DFT results

Task: estimate the rVV10 result for a Mg-for-Ti substitution (Mg$_\text{Ti}$) in trigonal TiS$_2$ (space group P$\bar{3}$m1, trigonal) (1 of 9 replaced).
Answer: substitution energy E$_{sub}$ 2.47 eV

Q: What does DFT-PBEsol give for the (10-10) surface of CsInBr3 (space group R-3) (7.0 Å film)?
A: The surface energy σ is 0.15 J m-2.

Q: What does DFT-r2SCAN give for a neutral C-on-Si antisite (site 6 of 10) in GeSi13C2 (space group Cm) (32-atom cell)?
A: The density of states within about 0.4 eV of the Fermi energy is 0.085 states/eV per atom.

Q: What does DFT-PBEsol give for a slab model of the (11$\bar{2}$0) surface of BaPdAs (~9 Å thick, outermost Pd replaced by Co)?
A: The density of states within about 0.2 eV of the Fermi energy is 0.877 states/eV per atom, the spin polarization ratio near the Fermi energy is -44.06 % and the highest spin moment of any atom is 1.589 μB.

Task: estimate the DFT (LDA) result for orthorhombic ordered Ba$_{0.5}$Sr$_{0.5}$PdPb$_3$ (space group Amm2, orthorhombic) (remark: doubtful: it includes the strain energy of another functional's geometry).
Answer: mixing enthalpy with respect to I4mm SrPdPb$_3$ and I4mm BaPdPb$_3$ 0.094 meV/atom

Task: estimate the r2SCAN+D3(BJ)-ATM result for a Sb-for-Sn substitution (Sb$_\text{Sn}$) in tetragonal Ag$_5$InSn (space group P4/mmm, tetragonal) (1 of 4 replaced) (remark: doubtful).
Answer: substitution energy E$_{sub}$ -0.10 eV

Task: estimate the PBE0 result for an I-for-S substitution (I_S) (site 2 of 3) in K₃HWOS₄ (space group Pmn2₁, orthorhombic) (1 out of 16).
Answer: theoretical E$_{gap}$ (HOMO-LUMO) 2.280 eV, net spin magnetization integrated over the cell 1 μB and highest spin moment of any atom 0.307 μB

Task: estimate the DFT (LDA) result for the (110) cubic LaAuSn surface (space group F$\bar{4}$3m, cubic) (t$_{film}$ = 12.2 Å).
Answer: work function 3.70 eV

Task: estimate the DFT-HSE06 result for the (110) α-PbO2-type SnO$_2$ surface (space group Pbcn, orthorhombic) (t$_{film}$ = 7.3 Å).
Answer: conduction band minimum below the vacuum level 5.30 eV
Experimentally, SnO2 (P42/mnm) has an electron affinity of 4.8 eV.

Task: estimate the MACE-MPA-0 (machine-learned potential) result for Sr substituting for Mg in Mg3N2 (space group Ia-3) (1 in 24).
Answer: substitution energy E$_{sub}$ 1.45 eV

Task: estimate the PET-OMAD-S+D3(BJ) (machine-learned potential) result for CsBr (space group P63/mmc).
Answer: mean atomic volume 43.1 Å3/atom

Q: What does DFT-r2SCAN give for a Pb-for-Al substitution (Pb$_\text{Al}$) in hexagonal Ti$_4$AlN$_3$ (space group P6$_3$/mmc, hexagonal) (25% Pb substitution)?
A: The a-axis lattice constant is 3.003 angstrom, the unit cell dimension c is 23.50 angstrom, the ⟨d⟩ from the doped site to its 12 NNs is 3.006 angstrom and the change in cell volume per atom is 1.961 %.

Q: What does DFT-PBEsol give for a neutral Pd-site vacancy (V$_\text{Pd}$) in tetragonal Zr$_2$PdSb$_3$ (space group P$\bar{4}$m2, tetragonal) (24 atoms per supercell)?
A: The density of states within about 0.4 eV of the Fermi energy is 0.536 states/eV per atom.

Task: estimate the DFT-r2SCAN result for a Mn-for-Cr substitution (Mn$_\text{Cr}$) in cubic MoCr$_4$Pt (space group F$\bar{4}$3m, cubic) (1 of 16 replaced).
Answer: a-axis lattice constant 6.709 angstrom, ⟨d⟩ from the doped site to its 6 NNs 2.366 angstrom and change in cell volume per atom -0.339 %

Task: estimate the DFT-HSE06 result for monoclinic Hf$_4$Zr$_3$N$_8$ (space group C2/m, monoclinic).
Answer: density of states within about 0.4 eV of the Fermi energy 0.168 states/eV per atom

Q: What does r2SCAN+SOC give for tetragonal K$_2$LaReN$_4$ (space group I$\bar{4}$, tetragonal)?
A: The harmonic average of the effective mass of holes over crystal directions is 2.467 m_0.

Task: estimate the DFT-PBEsol result for the (11$\bar{2}$0) rhombohedral CuCoS$_2$ surface (space group R$\bar{3}$m, rhombohedral) (t$_{film}$ = 11.6 Å).
Answer: ionization potential (IP) 5.37 eV

Q: What does DFT-PBEsol give for a Lu-for-Zr substitution (Lu$_\text{Zr}$) in monoclinic AgFeZr$_2$F$_{11}$ (space group C2/m, monoclinic) (1 of 4 replaced) (remark: doubtful)?
A: The theoretical largest spacing between adjacent energy levels near the Fermi level is 0.954 eV.

Q: What does DFT-PBEsol give for a Co-for-Cu substitution (Co$_\text{Cu}$) in tetragonal NiCu$_2$Al$_3$ (space group P4/mmm, tetragonal) (1 of 8 replaced)?
A: The density of states within about 0.4 eV of the Fermi energy is 0.270 states/eV per atom.

Task: estimate the DFT-r2SCAN result for an Ir-for-vanadium substitution (Ir$_\text{V}$) in trirutile WV$_2$O$_6$ (1 of 8 replaced).
Answer: substitution energy E$_{sub}$ 5.12 eV

Q: What does DD-r2SCANH give for Cs3ReO5 (space group Cmcm)?
A: The theoretical largest spacing between adjacent energy levels near the Fermi level is 5.813 eV and the theoretical E$_{gap}$ (HOMO-LUMO) is 5.813 eV.

Task: estimate the GW (G₀W₀@r2SCAN) result for a neutral O-site vacancy (V$_\text{O}$) (2-fold site) in trigonal TlAlMo$_2$O$_8$ (space group P$\bar{3}$m1, trigonal) (36 atoms per supercell).
Answer: theoretical E$_{gap}$ (HOMO-LUMO) 3.634 eV

Q: What does sX-LDA give for the (110) monoclinic InHBr surface (space group C2/m, monoclinic) (t$_{film}$ = 12.7 Å) (remark: doubtful: the cells may differ in a second way, such as a distortion that only some of them made, so their differences needn't come from the stated change)?
A: The theoretical electronic band gap is 2.60 eV.

Task: estimate the DFT-r2SCAN result for a neutral Al-site vacancy (V$_\text{Al}$) in orthorhombic In$_2$Al$_2$NP$_3$ (space group Pmm2, orthorhombic) (32 atoms per supercell).
Answer: maximum atomic displacement in the host lattice 0.458 angstrom